Simulation summary

| compound | space group | theory | magnetic moment [μB/atom] |
|---|---|---|---|
| monoclinic ScIBr₂ | C2/m | r²SCAN+rVV10 | 0.0 |